DFT results

At the r²SCAN-D4/SMD//B3LYP-D4 level, the aqueous cleavage of the Si-N bond of Si(NH2)2(OH)-NHSiH3 (a cluster model of silicon nitride) by HO2⁻ (keeping its O-O bond) (3 further explicit waters, etchant at 1 mol/L, associative path) (remark: this method missed its lab check; in ωB97M-V/SMD it lies below a neighboring minimum, so is no barrier from that side) shows a Gibbs free energy change from the isolated reactants to the second transition state (hydrogen transfer) at 25 °C of 10.9 kJ mol⁻¹.

According to ωB97M-V//r²SCAN+rVV10, the reaction O-H* + SiMe3Cl → O-SiMe3* + HCl (SiMe3Cl = chlorotrimethylsilane) on amorphous SiO2 with 4.1 OH/nm² (1.45 nm² periodic slab model) (remark: r2SCAN+rVV10 missed its lab check on barriers; one patch of a glass that a learned potential made; the slab has a lower form) has an Ea from the adsorbed state of 1.46 eV and an energy of the transition state with respect to the separated reactants of 0.58 eV.

At the r²SCAN+rVV10 level, one Cu atom on free-standing monolayer h-BN with a 21.8° tilt boundary of pentagons and heptagons, with N-N bonds (where it lands from below) (remark: this method missed its lab check) shows a height above the mid-plane of the sheet of -1.85 Å.

According to HSE06, the complex formed by nitrogen on the oxygen site and an interstitial hydrogen atom in sinoite (disilicon dinitride oxide) (charge +1, spin 1/2, about Cs symmetry, nucleus: O with 2 Si at 1.61 to 1.63 Å, 4.97 Å from the atom with the most spin, mean of 2 alike) has a ¹⁷O A_iso of -2.88 MHz, a ¹⁷O dipolar hyperfine coupling T (A∥ = a_iso + 2T) of -0.92 MHz, an electric quadrupole interaction constant eQV_zz/h of O-17 of -5.26 MHz, an asymmetry parameter η of 0.09, a net spin within the atom's Voronoi cell of 0.005 electrons and a p contribution to the site's PAW-sphere spin magnetisation of 0.004 electrons.

According to ωB97M-V/SMD//B3LYP-D4, the aqueous cleavage of the Si-N bond of Si(NH2)2(OH)-NH2 (a cluster model of silicon nitride) by HF with H3O⁺ (3 further explicit waters, etchant at 1 mol/L, its parts already together, an alternative to the lowest path found, associative path) (remark: this method missed its lab check; ωB97M-V's Si-N barriers are far below those from measured etch rates) has an activation free energy at 25 °C (largest rise from the reactants or any earlier minimum) of 58.3 kJ mol⁻¹.

At the scalar-relativistic r²SCAN level, the F–Mg pair (neutral atoms, isolated) (lowest-lying state found, unrestricted orbitals) shows a net number of unpaired spins at a separation of 0.4 Å of 3, a net number of unpaired spins at a separation of 0.45 Å of 1, a net number of unpaired spins at a separation of 0.5 Å of 1, a net number of unpaired spins at a separation of 0.6 Å of 1, a net number of unpaired spins at a separation of 0.7 Å of 1 and a net number of unpaired spins at a separation of 0.8 Å of 1.

At the scalar-relativistic r²SCAN level, the Kr–Xe pair (neutral atoms, isolated) (most stable electronic state found, plus sign indicates excess positive charge on the Xe side) shows a dipole moment μ at an interatomic distance of 0.7 Å of -1.26 D, a dipole moment μ at an interatomic distance of 0.8 Å of -0.73 D, a dipole moment μ at an interatomic distance of 0.9 Å of -0.48 D, a dipole moment μ at an interatomic distance of 1 Å of -0.55 D, a dipole moment μ at an interatomic distance of 1.1 Å of -0.68 D and a dipole moment μ at an interatomic distance of 1.2 Å of 0.49 D.

At the r2SCAN level, a Zn atom (bonded to 5 O; to 4 O without the defect; 2.34 Å from the defect) at interstitial H (charge +1; as a hydroxyl; nearest metals Zn at 2.3 Å, In at 2.5 Å, Zn at 2.7 Å, Zn at 2.7 Å and Zn at 2.8 Å) in amorphous oxide of In and Zn in the atomic ratio 1:3 (remark: not checked against measurements; a learned potential made the glass; includes a lasting rearrangement of the glass; without the cell's charged background, about 0.2 eV higher per unit of positive charge; with the core hole its sign may differ) shows an initial-state Zn 1s core-level binding energy shift relative to the Zn average in the defect-free film of -0.27 eV and an initial-state zinc 1s core-electron binding energy minus that of the same atom without the defect of -0.02 eV.

According to scalar-relativistic r²SCAN, the Be–Cd pair (neutral atoms, isolated) (lowest-energy state found, with respect to the isolated atoms) (remark: not checked against measurements) has an interaction energy at a separation of 0.125 Å of 8806.7 eV, an interaction energy at a separation of 0.15 Å of 6400.4 eV, an interaction energy at a separation of 0.2 Å of 3796.3 eV, an interaction energy at a separation of 0.25 Å of 2432.1 eV, an interaction energy at a separation of 0.3 Å of 1608.8 eV and an interaction energy at a separation of 0.35 Å of 1098.6 eV.

At the a mean-field microkinetic model on optB88-vdW//rev-vdW-DF2 (worse than guessing on published processes) level, thermal ALD of TiAl on Al-terminated γ-TiAl(110) from Ti(N(CH3)2)3Cp, then AlCl3, then H2 (doses: 10 Pa for 2 s then 100 Pa for 10 s then 100 Pa for 10 s, with 5 s purges) (remark: this model missed its lab check; the model has no sink for the precursor's carbon, so any that stays limits growth; saturation is unsure, as dense layers rebuild the surface; etching, with solid TiC favoured; that may be false, as this functional puts deposition too far uphill; the amount may depend on the film's assumed reach) shows a net Al growth per cycle at 300 °C of -6.6 atoms/nm² and a net Ti growth per cycle at 300 °C of -6.6 atoms/nm².

At the rev-vdW-DF2 level, the reaction Al(N(CH3)2)(iPr-amd)* → Al(N(CH3)2)* + iPr-amd* on Al-terminated θ-CuAl2(001) (iPr-amd: N,N'-diisopropylacetamidinate) (remark: this method missed its lab check; the surface itself rearranges; only an estimate, as no saddle converged) shows a barrier height from the adsorbed reactant to the transition state of 1.22 eV.

At the PBE0-D3(BJ)//ωB97X-D3(BJ) level, the gas-phase protolysis Pt(CH3)3Cp + HCl → Pt(CH3)2CpCl + CH4 (remark: the same calculation in ωB97M-V missed its lab check on transition metals' reaction enthalpies) shows a reaction enthalpy ΔHr (298 K) of -71.7 kJ mol⁻¹.

At the r2SCAN level, an O atom (bonded to 3 In; 3.97 Å from the defect) at an O vacancy holding two H (charge 0; as two H on metals; the missing O was bonded to 2 In, 1 Ga and 1 Zn; nearest metals Zn at 2.0 Å, Ga at 2.4 Å, In at 2.5 Å, In at 2.5 Å and Ga at 3.3 Å) in amorphous InGaZnO4 of low density (4.75 g/cm³) (remark: not checked against measurements; a learned potential made the glass; with the core hole its sign may differ) shows an initial-state O 1s core-level binding energy shift relative to the O average in the defect-free film of -0.25 eV and an initial-state oxygen 1s core-electron binding energy minus that of the same atom without the defect of 0.06 eV.

At the PBE0-D3(BJ) level, gaseous SeH(NHtBu) shows a molecular dipole of 1.73 D, an ε_HOMO of -6.64 eV, a calculated HOMO-LUMO energy gap of 6.23 eV, a zero-point correction of 384.1 kJ mol⁻¹, a molar entropy under standard conditions of pressure, 298 K of 376 J/(mol K) and a harmonic wavenumber of the strongest infrared band of 3137 1/cm.

At the CCSD(T)//PBE0-D3(BJ) level, the gas-phase reaction TeH(OtBu) → TeH(OH) + Me2C=CH2 (remark: not checked against measurements) shows a Δ‡H at 298 K (one step) of 227.2 kJ mol⁻¹.

According to ωB97X-D3(BJ), gaseous AuBr2⁺ (singlet, rearranged, cation of: gold dibromide) (remark: a ground state's spin is unsure; the ion may have a lower form) has a zero-point energy of 0.037 eV.

At the r2SCAN level, an interstitial phosphorus atom in ordered Sc0.125Al0.875N in Cm, No. 8 (alloy with an ordered atomic arrangement) (remark: the spin is unsure; a lower state may be missing; this charge state isn't settled) shows a P local moment for q = 0 (PAW sphere) of 0.28 μ_B.

At the r2SCAN level, the complex formed by fluorine replacing oxygen and an interstitial hydrogen atom in monoclinic hafnium oxide in P21/c, No. 14 (charge 0, at a 3-fold site of O, C1 symmetry, atom: the defect's F, with 1 H, 3 Hf and 5 O as neighbours) shows an on-site force constant along the stiffest axis (all other atoms fixed) of 14.4 eV/Å², a middle eigenvalue of the on-site force-constant matrix with all other atoms held fixed of 8.46 eV/Å² and a smallest eigenvalue of the on-site force-constant matrix with all other atoms held fixed of 5.62 eV/Å².

According to r²SCAN-D4//PBE0-D3(BJ), the gas-phase reaction Ti(C5Me5)(OMe)3 + H2 → TiH(OMe)3 + C5Me5H (remark: not checked against measurements) has a one-step activation enthalpy at 298 K relative to the separated reactants of 206.3 kJ mol⁻¹.

At the HISS level, an interstitial ruthenium atom in alpha-alumina in R-3c, No. 167 (net spin moment: 1 μB for charge +3, 0 μB for charge +2, metastable defect configuration for charge +3) (remark: such values missed their lab check) shows a vertical luminescence energy for conduction-band electron capture, initial defect charge +3 of 5.94 eV, a vertical electron photoionization energy of the defect in charge state +2 of 8.29 eV, a photon energy of vertical emission on hole capture at charge +2, if radiative of 1.16 eV and a vertical hole photoionization energy of the defect in charge state +3 of 3.50 eV.

At the r2SCAN level, Mg on Y's site in YAl3N4 in Cm (an ordered alloy) shows a closest magnesium–nitrogen distance, charge state +1 of 1.95 Å, a displacement of Mg from the lattice site in charge state +1 of 0.44 Å, a closest magnesium–nitrogen distance, charge state 0 of 2.01 Å and a displacement of Mg from the lattice site in charge state 0 of 0.15 Å.

According to r²SCAN molecular dynamics, one impact of a neutral 6.8 eV Xe atom on uncovered Pt(111) substrate (θi = 45° from the normal, impact parameters b1 = 1.84 Å and b2 = 1.91 Å (both top-layer Pt), Ts = 0 K, depth = 0 at the topmost host atom, negative above) (remark: one trajectory, not a mean) has a depth coordinate of the projectile at time 1.3 fs of -4.31 Å, a depth coordinate of the projectile at time 24 fs of -3.80 Å, a depth coordinate of the projectile at time 44.4 fs of -3.33 Å, a depth coordinate of the projectile at time 64.9 fs of -2.87 Å, a depth coordinate of the projectile at time 85.7 fs of -2.42 Å and a depth coordinate of the projectile at time 108.1 fs of -2.02 Å.

According to r²SCAN+SOC, MnP-type iridium monosilicide (remark: not checked against measurements; the lattice has imaginary phonons at 295 K in one or more functionals) has a specific Sharvin conductance, (001) plane of 0.304 ×10¹⁵ S/m², a specific Sharvin conductance, (100) plane of 0.187 ×10¹⁵ S/m², a specific Sharvin conductance, (010) plane of 0.680 ×10¹⁵ S/m², a specific Sharvin conductance, (110) plane of 0.592 ×10¹⁵ S/m², a specific Sharvin conductance, (101) plane of 0.242 ×10¹⁵ S/m² and a specific Sharvin conductance, (011) plane of 0.629 ×10¹⁵ S/m².

At the PBEsol level, the (22-49) symmetric tilt boundary about the [1-100] axis in hexagonal close-packed Ru (remark: the same calculation in r2SCAN missed its lab check) shows a grain-boundary energy, γGB of 2.360 J/m^2.